Relaxed structures from a DFT study of a free-standing (010) film of 6 cation layers cut from polar orthorhombic (Pca21) ZrO2; polar axis c, with 2 NH3 taken up on each face per 27 Å² cell

They can include metastable forms, forms that only their symmetry keeps from distorting, and reference structures, such as a clean host or a free molecule. Many lattices were held, and may come from another functional. Learned potentials proposed many of the starting structures, and made any amorphous part.

A film (12 H, 4 N, 24 O and 12 Zr atoms), relaxed in r2SCAN+rVV10:
52
Lattice="5.0847 0 0 0 5.2732 0 0 0 32" pbc="T T F"
H 1.559 0.153 7.001
H 0.788 4.048 7.41
H 2.467 4.146 7.539
H 2.01 1.869 7.729
N 1.581 4.653 7.654
O 4.171 3.502 8.081
H 4.185 4.472 8.306
N 1.835 1.983 8.721
H 1.146 2.725 8.757
O 4.404 0.691 8.925
Zr 3.766 2.393 9.756
Zr 1.123 0.198 9.87
O 2.458 4.027 10.704
O 5.024 3.853 10.758
O 2.456 1.292 11.169
O 5.043 1.338 11.267
Zr 3.736 5.086 12.112
Zr 1.225 2.816 12.163
O 3.105 3.317 13.102
O 0.552 4.595 13.113
O 3.106 0.682 13.854
O 0.579 1.969 13.902
Zr 1.231 0.167 14.844
Zr 3.778 2.462 14.847
O 5.049 3.87 15.824
O 2.507 4.035 15.815
O 5.048 1.23 16.231
O 2.508 1.398 16.219
Zr 1.234 2.803 17.194
Zr 3.77 5.101 17.203
O 3.1 3.313 18.175
O 0.549 4.58 18.188
O 3.087 0.685 18.921
O 0.543 1.948 18.925
Zr 1.201 0.181 19.911
Zr 3.779 2.46 19.907
O 2.469 4.016 20.817
O 5.032 3.886 20.886
O 5.057 1.259 21.339
O 2.511 1.379 21.282
Zr 1.293 2.846 22.229
Zr 3.723 5.066 22.267
O 2.992 3.37 23.188
O 0.503 4.622 23.262
H 1.264 5.187 23.599
N 2.807 0.614 24.052
H 4.461 2.708 24.199
H 2.833 1.596 24.304
N 0.287 2.238 24.29
H 0.134 1.274 24.565
H 2.888 0.047 24.889
H 0.83 2.718 24.999

A film (12 H, 4 N, 24 O and 12 Zr atoms), relaxed in r2SCAN+rVV10:
52
Lattice="5.0847 0 0 0 5.2732 0 0 0 32" pbc="T T F"
H 4.229 2.762 7.001
H 1.683 5.14 7.003
H 2.207 3.714 7.719
H 4.748 4.185 7.729
N 4.664 3.174 7.817
N 2.122 4.724 7.814
H 0.501 2.73 7.961
H 3.043 5.169 7.957
O 4.521 0.691 8.842
O 1.978 1.928 8.844
Zr 1.19 0.29 9.827
Zr 3.732 2.327 9.826
O 5.04 3.846 10.691
O 2.497 4.045 10.691
O 2.504 1.28 11.248
O 5.046 1.337 11.247
Zr 1.237 2.838 12.118
Zr 3.779 5.052 12.119
O 3.136 3.299 13.083
O 0.595 4.592 13.083
O 3.162 0.656 13.87
O 0.619 1.964 13.87
Zr 1.268 0.173 14.829
Zr 3.81 2.448 14.83
O 5.08 3.876 15.788
O 2.538 4.02 15.788
O 5.08 1.239 16.212
O 2.538 1.383 16.212
Zr 1.268 2.81 17.171
Zr 3.81 5.085 17.17
O 3.162 3.293 18.13
O 0.619 4.601 18.13
O 3.137 0.663 18.917
O 0.595 1.957 18.918
Zr 1.237 0.202 19.882
Zr 3.78 2.416 19.881
O 2.505 3.918 20.752
O 5.047 3.975 20.753
O 5.04 1.211 21.309
O 2.498 1.409 21.308
Zr 1.191 2.928 22.172
Zr 3.733 4.964 22.174
O 4.522 3.329 23.158
O 1.979 4.566 23.156
H 0.503 0.094 24.039
H 3.045 2.533 24.042
N 4.666 0.537 24.183
N 2.123 2.089 24.185
H 2.209 1.079 24.281
H 4.749 1.549 24.272
H 4.231 0.126 24.999
H 1.685 2.505 24.997

A film (12 H, 4 N, 24 O and 12 Zr atoms), relaxed in r2SCAN+rVV10:
52
Lattice="5.0847 0 0 0 5.2732 0 0 0 31.9" pbc="T T F"
H 4.127 2.522 6.981
H 1.988 5.271 7.025
H 4.77 3.99 7.413
H 2.13 3.735 7.627
N 4.647 3.023 7.692
H 0.491 2.588 7.795
N 2.136 4.721 7.866
H 3.659 0.11 8.349
O 4.424 0.628 8.764
O 1.95 1.943 8.824
Zr 1.255 0.228 9.697
Zr 3.693 2.416 9.773
O 5.047 3.879 10.616
O 2.509 4.034 10.655
O 5.041 1.365 11.106
O 2.514 1.267 11.175
Zr 1.23 2.823 12.035
Zr 3.807 5.083 12.054
O 3.149 3.302 13.006
O 0.607 4.597 13.006
O 3.169 0.659 13.803
O 0.615 1.959 13.782
Zr 1.272 0.173 14.755
Zr 3.811 2.458 14.75
O 0.001 3.878 15.71
O 2.541 4.024 15.714
O 0 1.242 16.134
O 2.54 1.389 16.135
Zr 1.271 2.812 17.095
Zr 3.815 5.091 17.093
O 3.165 3.297 18.052
O 0.622 4.605 18.052
O 3.14 0.667 18.839
O 0.598 1.96 18.84
Zr 1.241 0.206 19.803
Zr 3.784 2.421 19.802
O 2.509 3.922 20.674
O 5.051 3.978 20.675
O 5.045 1.214 21.23
O 2.502 1.413 21.23
Zr 1.195 2.931 22.095
Zr 3.738 4.968 22.096
O 4.526 3.331 23.08
O 1.983 4.569 23.079
H 0.508 0.095 23.961
H 3.05 2.534 23.962
N 4.67 0.539 24.104
N 2.128 2.09 24.105
H 2.213 1.079 24.197
H 4.755 1.55 24.195
H 4.234 0.126 24.919
H 1.691 2.503 24.918
